formula	case	method	remark	result
clean p(2×2)-reconstructed Si(100) surface with asymmetric (buckled) dimers after uptake of 5.1 Br atoms/nm²	reaction 1/2 Br2(g) → Br(surface), 1.18 nm² surface cell	HSE06//r²SCAN+rVV10	r2SCAN+rVV10 missed its lab check on metals	cumulative average reaction energy up to this coverage, starting from zero -2.27 eV; ΔE_r averaged over the coverage interval starting at 3.4 nm⁻² and ending at this coverage -2.24 eV
initially bare MgO(100), after replacing 0.7 O per nm² by 2 Br each	reaction O(surface) + Br2(g) → 2 Br(surface) + 1/2 O2(g), 1.41 nm² cell	rev-vdW-DF2//r²SCAN+rVV10	not checked against measurements	cumulative average reaction energy up to this coverage, starting from zero 0.83 eV
copper (100) surface, bare before adsorption, with 1.0 × 10¹⁴ H atoms/cm² adsorbed	reaction 1/2 H2(g) → H(surface), 1.01 nm² surface cell	RPBE//r²SCAN+rVV10	r2SCAN+rVV10 missed its lab check	cumulative average reaction energy up to this coverage, starting from zero 0.05 eV
initially bare GaN(10-10), after adsorbing 12.2 F per nm²	reaction F(g) → F(surface), 0.99 nm² cell	rev-vdW-DF2//r²SCAN+rVV10	not checked against measurements; a rebuilt layer, which a real surface needn't reach	cumulative average reaction energy up to this coverage, starting from zero -4.28 eV
monolayer MoS2 with 5.7 O per nm² adsorbed	reaction 1/2 O2(g) → O(surface), 1.40 nm² surface cell	rev-vdW-DF2//r²SCAN+rVV10	not checked against measurements; a rebuilt layer, which a real surface needn't reach	cumulative average reaction energy up to this coverage, starting from zero -1.05 eV; ΔE_r averaged over the coverage interval starting at 2.9 nm⁻² and ending at this coverage -1.58 eV
O-covered RuAl(110) at a coverage of 12.0 O atoms/nm², starting from the clean surface	reaction O(g) → O(surface), 1.00 nm² surface cell	rev-vdW-DF2//r²SCAN+rVV10	r2SCAN+rVV10 missed its lab check; a rebuilt layer, which a real surface needn't reach; r2SCAN+rVV10's magnetism here may be an artefact; this coverage is unstable against its neighbours, or a lower structure was missed	cumulative average reaction energy up to this coverage, starting from zero -6.65 eV
initially bare monoclinic HfO2(-111), after adsorbing 3.1 HBr per nm²	reaction HBr(g) → HBr(surface, split or whole), 1.31 nm² cell	RPBE//r²SCAN+rVV10	not checked against measurements; a rebuilt layer, which a real surface needn't reach	cumulative average reaction energy up to this coverage, starting from zero -1.11 eV; ΔE_r averaged over the coverage interval starting at 1.5 nm⁻² and ending at this coverage -0.97 eV
initially bare rutile TiO2(110), after replacing 5.2 O per nm² by 2 Cl each	reaction O(surface) + Cl2(g) → 2 Cl(surface) + 1/2 O2(g), 1.15 nm² cell	rev-vdW-DF2//r²SCAN+rVV10	not checked against measurements; a rebuilt layer, which a real surface needn't reach; sensitive to the slab's thickness	cumulative average reaction energy up to this coverage, starting from zero 0.14 eV
aluminum (110) surface, bare before adsorption, with 8.9 × 10¹⁴ S atoms/cm² adsorbed	reaction S(g) → S(surface), 0.90 nm² surface cell	RPBE//r²SCAN+rVV10	r2SCAN+rVV10 missed its lab check; a rebuilt layer, which a real surface needn't reach	cumulative average reaction energy up to this coverage, starting from zero -4.48 eV
ruthenium (0001) surface, bare before adsorption, with 5.3 × 10¹⁴ F atoms/cm² adsorbed	reaction 1/2 F2(g) → F(surface), 0.76 nm² surface cell	RPBE//r²SCAN+rVV10	r2SCAN+rVV10 missed its lab check	cumulative average reaction energy up to this coverage, starting from zero -2.71 eV; ΔE_r averaged over the coverage interval starting at 4.0 nm⁻² and ending at this coverage -2.62 eV
4H-SiC(0001), with one H on each top Si atom, after adsorbing 4.1 H per nm²	reaction 1/2 H2(g) → H(surface), 0.98 nm² surface cell	RPBE//r²SCAN+rVV10	r2SCAN+rVV10 missed its lab check on metals; a rebuilt layer, which a real surface needn't reach; on the hexagonally stacked one of this polytype's two terraces	cumulative average reaction energy up to this coverage, starting from zero 0.39 eV; ΔE_r averaged over the coverage interval starting at 2.0 nm⁻² and ending at this coverage 0.07 eV
OH-covered am-SiO2 in a rearranged geometry, with 2.8 × 10¹⁴ OH/cm² replaced by Cl	reaction OH(surface) + 1/2 Cl2(g) → Cl(surface) + 1/2 O2(g) + 1/2 H2(g), 1.45 nm² surface cell	RPBE//r²SCAN+rVV10	not checked against measurements; a rebuilt layer, which a real surface needn't reach; one patch of a glass that a learned potential made	cumulative average reaction energy up to this coverage, starting from zero 1.62 eV
molybdenum (100) surface, bare before adsorption, with 10.1 × 10¹⁴ F atoms/cm² adsorbed	reaction 1/2 F2(g) → F(surface), 0.79 nm² surface cell	r²SCAN+rVV10	this method missed its lab check; r2SCAN+rVV10's magnetism here may be an artefact	cumulative average reaction energy up to this coverage, starting from zero -4.55 eV; ΔE_r averaged over the coverage interval starting at 7.6 nm⁻² and ending at this coverage -4.40 eV
bromine-modified NiSi(010) (initially bare, 7.1 adsorbed Br/nm², Pnma indexing with b as the smallest lattice constant)	reaction HBr(g) → Br(surface) + 1/2 H2(g), 1.13 nm² surface cell	r²SCAN+rVV10	not checked against measurements; a rebuilt layer, which a real surface needn't reach; the starting surface has a lower form	cumulative average reaction energy up to this coverage, starting from zero -1.38 eV
restructured clean β-Ga2O3(010) after O-to-F exchange of 10.2 O nm⁻² at 2 F per O removed	reaction O(surface) + F2(g) → 2 F(surface) + 1/2 O2(g), 1.37 nm² surface cell	HSE06//r²SCAN+rVV10	not checked against measurements; a rebuilt layer, which a real surface needn't reach	cumulative average reaction energy up to this coverage, starting from zero -4.63 eV
wurtzite-phase ZnO(0001), hydroxylated at 5.6 bridging OH per nm², with a subsequently adsorbed load of 0.9 HF per nm²	reaction HF(g) → HF(surface, split or whole), 1.08 nm² surface cell	RPBE//r²SCAN+rVV10	not checked against measurements; a rebuilt layer, which a real surface needn't reach; the polar slab has an unscreened field	cumulative average reaction energy up to this coverage, starting from zero -1.38 eV
silver (100) surface, bare before adsorption, with 0.8 × 10¹⁴ Cl atoms/cm² adsorbed	reaction Cl(g) → Cl(surface), 1.33 nm² surface cell	r²SCAN+rVV10	this method missed its lab check	cumulative average reaction energy up to this coverage, starting from zero -3.48 eV
2×1-reconstructed Si0.5Ge0.5(100) surface, one H per dimer atom, after 0.8 H per square nanometre are replaced by Br	reaction H(surface) + HBr(g) → Br(surface) + H2(g), 1.23 nm² surface cell	r²SCAN+rVV10	this method missed its lab check on metals; one random arrangement of the alloy	cumulative average reaction energy up to this coverage, starting from zero -0.93 eV
OH-covered am-InGaZnO4 in a rearranged geometry, with 3.4 × 10¹⁴ OH/cm² replaced by F	reaction OH(surface) + HF(g) → F(surface) + H2O(g), 1.16 nm² surface cell	rev-vdW-DF2//r²SCAN+rVV10	not checked against measurements; one patch of a glass that a learned potential made	cumulative average reaction energy up to this coverage, starting from zero -0.22 eV; ΔE_r averaged over the coverage interval starting at 1.7 nm⁻² and ending at this coverage -0.07 eV
H-covered TiN(100) at a coverage of 16.8 H atoms/nm², starting from the clean surface	reaction 1/2 H2(g) → H(surface), 0.71 nm² surface cell	r²SCAN+rVV10	not checked against measurements; a rebuilt layer, which a real surface needn't reach	cumulative average reaction energy up to this coverage, starting from zero 0.01 eV; ΔE_r averaged over the coverage interval starting at 11.2 nm⁻² and ending at this coverage -0.09 eV
initially bare Ir(111), after adsorbing 7.9 Cl per nm²	reaction Cl(g) → Cl(surface), 0.76 nm² cell	r²SCAN+rVV10	this method missed its lab check	cumulative average reaction energy up to this coverage, starting from zero -3.18 eV
rearranged form of hydroxylated hexagonal La2O3(0001), with OH, after replacing 10.0 OH per nm² by F	reaction OH(surface) + HF(g) → F(surface) + H2O(g), 1.20 nm² cell	RPBE//r²SCAN+rVV10	not checked against measurements; a rebuilt layer, which a real surface needn't reach	cumulative average reaction energy up to this coverage, starting from zero -0.84 eV; ΔE_r averaged over the coverage interval starting at 7.5 nm⁻² and ending at this coverage -0.76 eV
initially clean bixbyite In2O3(111) with 5.1 O atoms per nm² each replaced by 2 Br	reaction O(surface) + Br2(g) → 2 Br(surface) + 1/2 O2(g), 1.78 nm² surface cell	HSE06//r²SCAN+rVV10	not checked against measurements; a rebuilt layer, which a real surface needn't reach	cumulative average reaction energy up to this coverage, starting from zero -0.38 eV
initially unpassivated cubic TaN(100) with chlorine adsorbed to an areal density of 5.2 atoms/nm²	reaction Cl(g) → Cl(surface), 0.77 nm² surface cell	r²SCAN+rVV10	not checked against measurements; r2SCAN+rVV10's magnetism here may be an artefact; the starting surface has a lower form	cumulative average reaction energy up to this coverage, starting from zero -4.32 eV
β-Si3N4(0001) with surface densities of 6.0 nm⁻² NH2 and 6.0 nm⁻² NH, following replacement of 0.7 nm⁻² NH2 with Cl	reaction NH2(surface) + HCl(g) → Cl(surface) + NH3(g), 1.50 nm² surface cell	HSE06//r²SCAN+rVV10	not checked against measurements	cumulative average reaction energy up to this coverage, starting from zero -0.43 eV
clean p(2×2)-reconstructed Ge(100) surface with asymmetric (buckled) dimers after uptake of 12.5 F atoms/nm²	reaction HF(g) → F(surface) + 1/2 H2(g), 1.28 nm² surface cell	HSE06//r²SCAN+rVV10	r2SCAN+rVV10 missed its lab check on metals; a rebuilt layer, which a real surface needn't reach	cumulative average reaction energy up to this coverage, starting from zero -0.52 eV
tungsten (110) surface, bare before adsorption, with 1.2 × 10¹⁴ H atoms/cm² adsorbed	reaction 1/2 H2(g) → H(surface), 0.85 nm² surface cell	RPBE//r²SCAN+rVV10	r2SCAN+rVV10 missed its lab check	cumulative average reaction energy up to this coverage, starting from zero -0.60 eV
N-covered NiAl(110) at a coverage of 13.0 N atoms/nm², starting from the clean surface	reaction NH3(g) → N(surface) + 3/2 H2(g), 0.92 nm² surface cell	r²SCAN+rVV10	this method missed its lab check; a rebuilt layer, which a real surface needn't reach	cumulative average reaction energy up to this coverage, starting from zero 0.35 eV
hydroxylated α-Al2O3(0001), with 15.3 bridging OH per nm², after replacing 15.3 OH per nm² by F	reaction OH(surface) + 1/2 F2(g) → F(surface) + 1/2 O2(g) + 1/2 H2(g), 1.37 nm² cell	r²SCAN+rVV10	not checked against measurements	cumulative average reaction energy up to this coverage, starting from zero -0.80 eV
initially bare AlN(10-10), after adsorbing 2.2 H per nm²	reaction H(g) → H(surface), 0.93 nm² cell	rev-vdW-DF2//r²SCAN+rVV10	not checked against measurements	cumulative average reaction energy up to this coverage, starting from zero -3.20 eV
initially clean monoclinic ZrO2(-111) with 1.5 O per nm² each replaced by 2 Cl	reaction O(surface) + 2 HCl(g) → 2 Cl(surface) + H2O(g), 1.33 nm² surface cell	HSE06//r²SCAN+rVV10	not checked against measurements	cumulative average reaction energy up to this coverage, starting from zero -1.96 eV; ΔE_r averaged over the coverage interval starting at 0.8 nm⁻² and ending at this coverage -1.86 eV
initially bare diamond(100), with symmetric dimers (2×1), after adsorbing 1.0 O per nm²	reaction O(g) → O(surface), 1.01 nm² cell	RPBE//r²SCAN+rVV10	r2SCAN+rVV10 missed its lab check on metals; r2SCAN+rVV10's magnetism here may be an artefact	cumulative average reaction energy up to this coverage, starting from zero -4.80 eV